Calculated properties

[r²SCAN-D4/SMD//B3LYP-D4] acid hydrolysis of the Al–O bond in the Al₂O₃ cluster model AlF₂(H₂O)-OAl(OH)₂(H₂O) by aqueous H₃O⁺, 1 M etchant, +3 explicit H2O, hydrolytic cleavage (remark: this method missed its lab check; the metal has fewer neighbors than in many solids, so may react far more easily than its film; the metal may hold too few waters; ωB97M-V's barriers on metals are below measured ones; forms with a further bridge, which can be much lower, were left out): Gibbs energy barrier at 25 °C (largest rise from the reactants or any minimum reached first) = 51.8 kJ/mol, log10 of the Eyring rate per bond in s⁻¹ (25 °C, 1 mol/L of etchant) = 3.7
[ωB97M-V/SMD//B3LYP-D4] aqueous cleavage of the Si-O bond of Si(CH2NH2)(OH)2-OSiH3 (a cluster model of a low-k film or a silane's monolayer) by OH⁻, microsolvated by 3 extra waters, 1 mol/L etchant, associative route, not the most favorable path found (remark: this method missed its lab check): Gibbs energy barrier at 25 °C (largest rise from the reactants or any minimum reached first) = 69.3 kJ/mol
[LC-ωPBE-D3(BJ)/SMD//B3LYP-D4] Si-O bond-breaking step in PSG wet etching by aqueous OH⁻ (cluster model SiF₃-OPO(OH)₂), microsolvated by 3 extra waters, 1 mol/L etchant, associative route, not the most favorable path found (remark: this method missed its lab check): Gibbs energy barrier at 25 °C (largest rise from the reactants or any minimum reached first) = 32.7 kJ/mol
[ωB97M-V/SMD//B3LYP-D4] aqueous cleavage of the Si-N bond of SiH(NH2)2-NHSiH3 (a cluster model of hydrogen-rich nitride or polysilazane) by F⁻, 3 additional explicit H₂O, etchant at 1 mol L⁻¹, associative reaction path (remark: this method missed its lab check; ωB97M-V's Si-N barriers are far below those from measured etch rates): Gibbs energy barrier at 25 °C (largest rise from the reactants or any minimum reached first) = 69.1 kJ/mol, log10 of the Eyring rate per bond in s⁻¹ (25 °C, 1 mol/L of etchant) = 0.7, log10 of the second-order Eyring rate constant per bond in L mol⁻¹ s⁻¹ (25 °C, dilute limit) = 0.7
[DLPNO-CCSD(T)/CBS//B3LYP-D4 plus ωB97M-V/SMD solvation] Si–N bond rupture upon NH₃ attack on the silicon nitride model compound Si(NH₂)₂F-NHSiH₃ in aqueous media, 3 additional explicit H₂O, etchant at 1 mol L⁻¹, associative reaction path (remark: this method missed its lab check; probably overstates the barrier, as another protonated group would leave first; ωB97M-V's Si-N barriers are far below those from measured etch rates): Gibbs energy barrier at 25 °C (largest rise from the reactants or any minimum reached first) = 94.7 kJ/mol, log10 of the Eyring rate per bond in s⁻¹ (25 °C, 1 mol/L of etchant) = -3.8
[r²SCAN-D4/SMD//B3LYP-D4] the aqueous cleavage of the Si-O bond of Si(NH2)2(OH)-OSiH3 (a cluster model of silicon oxynitride) by water, 3 further explicit waters, in pure water, an alternative to the lowest path found, associative path (remark: this method missed its lab check): Gibbs energy barrier at 25 °C (largest rise from the reactants or any minimum reached first) = 67.6 kJ/mol
[r²SCAN-D4/SMD//B3LYP-D4] the aqueous cleavage of the Ge-Ge bond of GeH(GeH3)(OH)-GeH3 (a cluster model of germanium) by water, 3 further explicit waters, in pure water, direct path with no adduct (remark: this method missed its lab check; ωB97M-V's barriers for Ge and SiGe are far above those from measured etch rates): Gibbs energy barrier at 25 °C (largest rise from the reactants or any minimum reached first) = 136.6 kJ/mol, log10 of the Eyring rate per bond in s⁻¹ (25 °C, in pure water) = -11.1
[LC-ωPBE-D3(BJ)/SMD//B3LYP-D4] Si-N cleavage reaction in silicon nitride wet etching by aqueous OH⁻ (model cluster SiH(OH)₂-NHSiH₃), microsolvated by 3 extra waters, 1 mol/L etchant, associative route, not the most favorable path found (remark: this method missed its lab check; ωB97M-V's Si-N barriers are far below those from measured etch rates): Gibbs energy barrier at 25 °C (largest rise from the reactants or any minimum reached first) = 46.7 kJ/mol
[LC-ωPBE-D3(BJ)/SMD//B3LYP-D4] the aqueous cleavage of the Si-N bond of Si(OSiH3)2(NH2)-NHSiH3 (a cluster model of silicon oxynitride) by F⁻, 3 further explicit waters, etchant at 1 mol/L, an alternative to the lowest path found, associative path (remark: this method missed its lab check; ωB97M-V's Si-N barriers are far below those from measured etch rates): Gibbs energy barrier at 25 °C (largest rise from the reactants or any minimum reached first) = 96.0 kJ/mol
[ωB97M-V/SMD//B3LYP-D4] Si–C bond cleavage in the SiC or SiCO cluster model Si(CH₂SiH₃)₂F-CH₂SiH₃ by HF₂⁻ in aqueous solution, microsolvated by 3 extra waters, 1 mol/L etchant, associative route, not the most favorable path found (remark: this method missed its lab check): Gibbs energy barrier at 25 °C (largest rise from the reactants or any minimum reached first) = 154.1 kJ/mol
[ωB97M-V/C-PCM//B3LYP-D4] aqueous cleavage of the Si-O bond of Si(CH2NH2)(OH)2-OSiH3 (a cluster model of a low-k film or a silane's monolayer) by water, in neat water with 3 additional explicit waters, associative route (remark: this method missed its lab check): Gibbs energy barrier at 25 °C (largest rise from the reactants or any minimum reached first) = 49.3 kJ/mol, log10 of the Eyring rate per bond in s⁻¹ (25 °C, in pure water) = 4.2
[r²SCAN-D4/SMD//B3LYP-D4] acid hydrolysis of the Si-O bond in the silicon oxynitride cluster model SiF₃-OSi(NH₂)₃ by aqueous H₃O⁺, 3 additional explicit H₂O, etchant at 1 mol L⁻¹, associative reaction path (remark: this method missed its lab check): Gibbs energy barrier at 25 °C (largest rise from the reactants or any minimum reached first) = 31.8 kJ/mol, log10 of the Eyring rate per bond in s⁻¹ (25 °C, 1 mol/L of etchant) = 7.2
[ωB97M-V/SMD//B3LYP-D4] the aqueous cleavage of the Ge-O bond of Ge(OH)3-OSiH3 (a cluster model of SiGe's oxide) by H2SO4, 3 further explicit waters, etchant at 1 mol/L, its parts already together, an alternative to the lowest path found, associative path (remark: this method missed its lab check; rough, as a constrained structure stands in for a saddle): Gibbs energy barrier at 25 °C (largest rise from the reactants or any minimum reached first) = 41.4 kJ/mol
[ωB97M-V/SMD//B3LYP-D4] aqueous cleavage of the Si-H bond of Si(SiH3)3-H (a cluster model of silicon) by F⁻ with NH4⁺, 3 more waters included explicitly, 1 mol dm⁻³ etchant with its components already associated, proceeds associatively (remark: this method missed its lab check): Gibbs energy barrier at 25 °C (largest rise from the reactants or any minimum reached first) = 100.5 kJ/mol, log10 of the Eyring rate per bond in s⁻¹ (25 °C, 1 mol/L of preassociated etchant) = -4.8
[DLPNO-CCSD(T)/CBS//B3LYP-D4 plus ωB97M-V/SMD solvation] Si-Si bond oxidation in an aqueous medium with HO₂⁻ as the oxidant (silicon represented by a SiH(OH)₂-SiH₃ cluster), stepwise oxidation mechanism, 3 additional explicit waters, etchant concentration 1 mol/L (remark: this method missed its lab check): Gibbs energy barrier at 25 °C (largest rise from the reactants or any minimum reached first) = 31.1 kJ/mol, log10 of the Eyring rate per bond in s⁻¹ (25 °C, 1 mol/L of etchant) = 7.3
[PBE0-D3(BJ)/SMD//B3LYP-D4] aqueous cleavage of the Si-O bond of SiF2-O in the ring SiF2O(SiH2O)3 (a cluster model of SiO2) by water (helped by H3PO4), 3 additional explicit H₂O, etchant at 1 mol L⁻¹, associative reaction path (remark: this method missed its lab check): Gibbs energy barrier at 25 °C (largest rise from the reactants or any minimum reached first) = 52.4 kJ/mol, log10 of the Eyring rate per bond in s⁻¹ (25 °C, 1 mol/L of etchant) = 3.6
[LC-ωPBE-D3(BJ)/SMD//B3LYP-D4] H₃O⁺-assisted cleavage of the Si–N bond of Si(OH)₃-NH₂ (a Si3N4 model cluster) by HF in water, 3 more waters included explicitly, 1 mol dm⁻³ etchant with its components already associated, proceeds associatively (remark: this method missed its lab check; ωB97M-V's Si-N barriers are far below those from measured etch rates): Gibbs energy barrier at 25 °C (largest rise from the reactants or any minimum reached first) = 32.4 kJ/mol, log10 of the Eyring rate per bond in s⁻¹ (25 °C, 1 mol/L of preassociated etchant) = 7.1
[PBE0-D3(BJ)/SMD//B3LYP-D4] reaction of HCl with GeCl₃–OGeH₃ (model compound for GeO₂) that cleaves the Ge–O linkage in aqueous solution, 3 more waters included explicitly, 1 mol dm⁻³ etchant with its components already associated, proceeds associatively (remark: this method missed its lab check): Gibbs energy barrier at 25 °C (largest rise from the reactants or any minimum reached first) = 59.1 kJ/mol, log10 of the Eyring rate per bond in s⁻¹ (25 °C, 1 mol/L of preassociated etchant) = 2.4
[ωB97M-V/C-PCM//B3LYP-D4] the aqueous cleavage of the Si-O bond of Si(OSiH3)2(CH3)-OSiH3 (a cluster model of a low-k organosilicate) by water (helped by NH3), 3 further explicit waters, etchant at 1 mol/L, associative path (remark: this method missed its lab check): Gibbs energy barrier at 25 °C (largest rise from the reactants or any minimum reached first) = 80.5 kJ/mol, log10 of the Eyring rate per bond in s⁻¹ (25 °C, 1 mol/L of etchant) = -1.3
[ωB97M-V/C-PCM//B3LYP-D4] oxidation of the Ge–Si bond in Ge(SiH₃)(OH)₂-SiH₃ (a cluster model of SiGe) by aqueous H₂O₂ in the presence of H₃O⁺, 3 additional explicit water molecules, 1 M preassociated etchant, stepwise oxidation (remark: this method missed its lab check; ωB97M-V's barriers for Ge and SiGe are far above those from measured etch rates): Gibbs energy barrier at 25 °C (largest rise from the reactants or any minimum reached first) = 79.5 kJ/mol, log10 of the Eyring rate per bond in s⁻¹ (25 °C, 1 mol/L of preassociated etchant) = -1.1
[r²SCAN-D4/SMD//B3LYP-D4] Si(NHSiH₃)(OSiH₃)(OH)-NHSiH₃ + F⁻ reaction in water (Si–N cleavage, silicon oxynitride cluster model), microsolvated by 3 extra waters, 1 mol/L etchant, associative route, not the most favorable path found (remark: this method missed its lab check; ωB97M-V's Si-N barriers are far below those from measured etch rates): Gibbs energy barrier at 25 °C (largest rise from the reactants or any minimum reached first) = 53.8 kJ/mol
[PBE0-D3(BJ)/SMD//B3LYP-D4] V-O bond breaking by HF(aq) plus H₃O⁺(aq) in V₂O₅ modeled as a VO(OH)₂-OVO(OH)₂ cluster, 3 extra explicit H2O, [preassociated etchant] = 1 M, via initial coordination of the entering group to the metal (remark: this method missed its lab check; the metal has fewer neighbors than in many solids, so may react far more easily than its film; the metal may hold too few waters; ωB97M-V's barriers on metals are below measured ones; forms with a further bridge, which can be much lower, were left out): Gibbs energy barrier at 25 °C (largest rise from the reactants or any minimum reached first) = 49.8 kJ/mol, log10 of the Eyring rate per bond in s⁻¹ (25 °C, 1 mol/L of preassociated etchant) = 4.1
[DLPNO-CCSD(T)/CBS//B3LYP-D4 plus ωB97M-V/SMD solvation] Si-N cleavage reaction in silicon nitride wet etching by aqueous NH₂O⁻ (model cluster Si(OH)₃-NH₂), microsolvated by 3 extra waters, 1 mol/L etchant, associative route, not the most favorable path found (remark: this method missed its lab check; ωB97M-V's Si-N barriers are far below those from measured etch rates): Gibbs energy barrier at 25 °C (largest rise from the reactants or any minimum reached first) = 65.8 kJ/mol
[ωB97M-V/C-PCM//B3LYP-D4] Si-N cleavage reaction in silicon nitride wet etching by aqueous HF₂⁻ (model cluster SiF₃-N(SiH₃)₂), 3 additional explicit H₂O, etchant at 1 mol L⁻¹, associative reaction path (remark: this method missed its lab check; ωB97M-V's Si-N barriers are far below those from measured etch rates): Gibbs energy barrier at 25 °C (largest rise from the reactants or any minimum reached first) = 32.4 kJ/mol, log10 of the Eyring rate per bond in s⁻¹ (25 °C, 1 mol/L of etchant) = 7.1
[PBE0-D3(BJ)/SMD//B3LYP-D4] Sc-O bond breaking by HF(aq) plus H₃O⁺(aq) in Sc₂O₃ modeled as a Sc(OH)₂(H₂O)-OSc(OH)₂(H₂O) cluster, 1 M preassembled etchant plus 3 more explicit water molecules, initial binding of the incoming ligand at the metal, not the lowest channel identified (remark: this method missed its lab check; the metal has fewer neighbors than in many solids, so may react far more easily than its film; the metal may hold too few waters; ωB97M-V's barriers on metals are below measured ones; forms with a further bridge, which can be much lower, were left out): Gibbs energy barrier at 25 °C (largest rise from the reactants or any minimum reached first) = 54.3 kJ/mol
[PBE0-D3(BJ)/SMD//B3LYP-D4] the aqueous cleavage of the Si-O bond of Si(OH)3-OSiF3 (a cluster model of SiO2) by HF with H3O⁺, 3 further explicit waters, etchant at 1 mol/L, its parts already together, associative path (remark: this method missed its lab check): Gibbs energy barrier at 25 °C (largest rise from the reactants or any minimum reached first) = 50.2 kJ/mol, log10 of the Eyring rate per bond in s⁻¹ (25 °C, 1 mol/L of preassociated etchant) = 4.0
[ωB97M-V/SMD//B3LYP-D4] wet-etch step in which aqueous Cl⁻ breaks the Ti-O bond of the TiO₂ cluster model Ti(OH)₃-OTi(OH)₃, explicit solvation by 3 extra H2O, etchant conc. 1 M, alternate mechanism to the lowest found, via initial addition of the new ligand to the metal (remark: this method missed its lab check; the metal has fewer neighbors than in many solids, so may react far more easily than its film; the metal may hold too few waters; ωB97M-V's barriers on metals are below measured ones; forms with a further bridge, which can be much lower, were left out): Gibbs energy barrier at 25 °C (largest rise from the reactants or any minimum reached first) = 61.7 kJ/mol
[DLPNO-CCSD(T)/CBS//B3LYP-D4 plus ωB97M-V/SMD solvation] breaking of the Si-O bond in Si(OH)₃-OH with HF₂⁻ as the aqueous etching species, 3 additional explicit H₂O, etchant at 1 mol L⁻¹, associative reaction path (remark: this method missed its lab check): Gibbs energy barrier at 25 °C (largest rise from the reactants or any minimum reached first) = 57.1 kJ/mol, log10 of the Eyring rate per bond in s⁻¹ (25 °C, 1 mol/L of etchant) = 2.8
[ωB97M-V/SMD//B3LYP-D4] breaking of the Si-C bond in a cluster model of SiC or SiCO, Si(OH)₃-CH₂SiH₃, through acid hydrolysis with H₃O⁺ in water, 1 further explicit water, etchant at 1 mol/L, an alternative to the lowest path found, direct path with no adduct (remark: this method missed its lab check; with so few waters the separated reactants lie too high, so the etchant seems too reactive): Gibbs energy barrier at 25 °C (largest rise from the reactants or any minimum reached first) = 152.0 kJ/mol
[ωB97M-V/C-PCM//B3LYP-D4] aqueous oxidation of the Si-H bond of SiH(SiH3)2-H (a cluster model of silicon) by H2O2 with HF, one-step oxidation mechanism, with 3 additional explicit waters, etchant as a preformed complex at 1 M (remark: this method missed its lab check; B3LYP-D4 and ωB97M-V disagree, so the saddle may be misplaced; probably too high, as this functional overestimates saddles with a long O-O bond): Gibbs energy barrier at 25 °C (largest rise from the reactants or any minimum reached first) = 166.5 kJ/mol, log10 of the Eyring rate per bond in s⁻¹ (25 °C, 1 mol/L of preassociated etchant) = -16.4
[r²SCAN-D4/SMD//B3LYP-D4] HF₂⁻-mediated Ge–Si bond scission in the SiGe model cluster Ge(SiH₃)₂(OH)-SiH₃ in water, direct reaction in 1 M etchant without forming an adduct, 3 extra explicit solvent waters (remark: this method missed its lab check; a structure keeps a stray imaginary mode; ωB97M-V's barriers for Ge and SiGe are far above those from measured etch rates): Gibbs energy barrier at 25 °C (largest rise from the reactants or any minimum reached first) = 143.0 kJ/mol, log10 of the Eyring rate per bond in s⁻¹ (25 °C, 1 mol/L of etchant) = -12.3
[ωB97M-V/SMD//B3LYP-D4] the aqueous cleavage of the Si-C bond of SiF3-CH3 (a cluster model of a low-k organosilicate) by HF, 3 further explicit waters, etchant at 1 mol/L, associative path (remark: this method missed its lab check): Gibbs energy barrier at 25 °C (largest rise from the reactants or any minimum reached first) = 141.5 kJ/mol, log10 of the Eyring rate per bond in s⁻¹ (25 °C, 1 mol/L of etchant) = -12.0, log10 of the second-order Eyring rate constant per bond in L mol⁻¹ s⁻¹ (25 °C, dilute limit) = -12.0